Simulation summary

Ti₄SiGeW₂C₈ (space group Cm)
functional: r2SCAN+rVV10
remark: doubtful: it includes the strain energy of another functional's geometry
mixing energy relative to Ti₂SiWC₄ and Ti₂GeWC₄ in the P3m1 structure: -1.623 meV per atom